{"formula": "In2NI", "sg": "P-6m2", "xc": "HSE06 hybrid DFT", "computed band gap [eV]": 0.5}
{"formula": "MgAlLuO4 (magnesium aluminum lutetium oxide)", "sg": "I4mm", "xc": "MS2", "computed band gap [eV]": 1.7}
{"formula": "Na3As-type Li3P", "case": "+2% biaxial strain in the (0001) plane", "xc": "HSE03", "computed band gap [eV]": 1.2}
{"formula": "ZrHf2Si2Ge", "sg": "Cmmm", "case": "at 15 GPa", "xc": "rev-vdW-DF2", "computed band gap [eV]": 0.0}
{"formula": "rutile TiO2", "sg": "P42/mnm", "xc": "r2SCAN meta-GGA", "computed band gap [eV]": 2.2, "observed": "band gap = 3.1 eV (rutile)"}
{"formula": "Sr3Mn2O8 (strontium manganese oxide)", "sg": "R-3m", "case": "on the lattice of Ba3Mn2O8", "xc": "HSE06 hybrid DFT", "computed band gap [eV]": 3.3}
{"formula": "La2NiZnSb4 (lanthanum nickel zinc antimonide)", "sg": "P-4m2", "case": "-0.8% biaxial strain in the (110) plane", "xc": "revTPSS", "computed band gap [eV]": 0.0}
{"formula": "ordered PtGe0.5Si0.5", "sg": "Pmc2_1", "case": "+1.12% shear strain between [001] and [100]", "xc": "RPBE", "computed band gap [eV]": 0.0}